formula	space group	system	method	remark	result
ZnKAs	P63/mmc	-	r2SCAN	-	volumetric mass density 3.79 g/cc; energy above the convex hull of competing phases -103 meV/atom; cohesive energy E_c 2.34 eV/atom
RaBaN2H2	I41md	-	r2SCAN	-	volumetric mass density 5.94 g/cc; energy above the convex hull of competing phases 3 meV/atom; cohesive energy E_c 3.63 eV/atom
BiAgCa	Pnnm	-	r2SCAN	-	magnetization M 0.0 μ_B/atom
TlAuC4N4	C2/m	gap: HSE06, wavelength: 589, thickness: 500	an independent-particle absorption spectrum (r²SCAN, shifted to HSE06's gap)	-	calculated energy of the absorption threshold above the fundamental gap 0.21 eV; difference in optical absorption threshold between polarizations 0.73 eV
eta-Hf3N2	R-3m	-	r2SCAN	-	volumetric mass density 13.50 g/cc; energy above the convex hull of competing phases -28 meV/atom; cohesive energy E_c 7.34 eV/atom; electronic DOS g(E_F) 0.25 per eV per atom
CdHg2PdLi4	I4/mmm	-	r2SCAN	metallic, and in good metals electrons carry most of the heat	Debye sound velocity 1.47 km/s; maximum sound velocity over all directions 3.27 km/s; minimum acoustic velocity v_min over all propagation directions 0.63 km/s; Z_ac (polycrystalline) 23.3 MRayl; κ_min (Cahill, 300 K) 0.47 W m⁻¹ K⁻¹
WSi2P4	P63/mmc	-	r²SCAN+rVV10	-	atomic volume 19 Å³/atom
Na3CrO3F3	P1	-	HSE06	-	calculated direct band gap 3.94 eV
AlOBr	Pmmn	-	HSE06	-	calculated direct band gap 5.85 eV
SnCa3Ge2Te6	Pm	-	rev-vdW-DF2, at 0 K, by one route	-	P_sp 22.2 μC cm⁻²
BaSb2S4	P21	-	HSE06	-	calculated bandgap 1.6 eV
NaZn3GaO5	P1	-	r2SCAN	-	calculated bandgap 1.9 eV
Hf2GaSb3	P-4m2	-	PBEsol	-	heat of formation -0.5 eV/atom
pyrochlore thallium niobate	-	-	HSE06	-	calculated direct band gap 2.02 eV
La2SbH3	P-3m1	temperature: 300, bands: hse06, carriers: holes, doping: 19	perturbation theory (r²SCAN)	-	high-frequency dielectric constant used as input to AMSET 11.3
Ta2B3Se	P-3m1	-	vdW-DF3-opt2	-	calculated bandgap 0.0 eV